Calculated properties

| Compound | Space group | Case | Theory | Remark | ¹⁷⁷Hf A-tensor eigenvalue of smallest magnitude [MHz] | Hafnium-177 hyperfine interaction tensor eigenvalue with the middle absolute value [MHz] | Largest-magnitude principal value of the ¹⁷⁷Hf hyperfine tensor [MHz] |
|---|---|---|---|---|---|---|---|
| monoclinic hafnium dioxide | P2₁/c, monoclinic | molybdenum in an interstitial position (Moᵢ), charge -1, spin 1/2, about C1 symmetry, nucleus: Hf with 7 O at 2.03 to 2.26 Å, 3.59 Å from the atom with the most spin | HSE06 | hardly checked against measurements for such a metal; the isotropic part lacks core polarization | 5.59 | 5.81 | 7.44 |